DFT results

CCSD(T)//ωB97X-D3(BJ) gives the loss of Cl⁻ from HfCl$_{2}$(NH$_{2}$) on gas-phase electron attachment to leave neutral HfCl(NH$_{2}$) (remark: not checked against measurements; the spin-orbit correction may lower a closed shell slightly too much) a reaction threshold energy from thermochemistry at 0 K of 1.54 eV.

PBEsol + Boltzmann transport with a constant relaxation time predicts that D1a WNi$_{4}$ (r2SCAN structure) (remark: the same calculation in r2SCAN missed its lab check on Hall coefficients for a constant mean free path) has an ordinary R$_{H}$ (B ∥ a, B → 0, 295 K) of 3.39 ×10⁻¹⁰ m³/C, an ordinary Hall resistivity per unit field ρ$_{H}$/B at 295 K for weak B along c (negative for electron-like conduction) of 0.819 ×10⁻¹⁰ m³/C and a directionally averaged low-field Hall coefficient R$_{0}$ at T = 295 K of 2.54 ×10⁻¹⁰ m³/C.

r²SCAN+rVV10 gives the etch step (*O)2SiF(OH) + HF(g) → (*O)SiF2(OH) + *OH (HF breaking the Si-O back bond) on α-quartz SiO$_{2}$(0001) with 9.7 geminal OH groups per nm² (1.44 nm² cell) a silicon-fluorine distance in the transition-state geometry, for the bond that forms of 1.90 Å, an oxygen-hydrogen distance in the transition-state geometry, for the bond that forms of 1.06 Å, a r(F-H) at the TS, bond broken of 1.33 Å, a r(Si-O) at the TS, bond broken of 1.78 Å and a lower-bound estimate of the imaginary harmonic frequency at the transition state of 339 cm^-1.

ωB97M-V//PBE0-D3(BJ) predicts that the gas-phase reaction MoOF3 + H2 → Mo(O)HF2 + HF (remark: not checked against measurements) has a reaction enthalpy at 298 K of 65.4 kJ/mol, a ΔG (298 K, 1 bar) of 61 kJ/mol, a ΔG (500 K, 1 bar) of 57 kJ/mol and a ΔG (700 K, 1 bar) of 54 kJ/mol.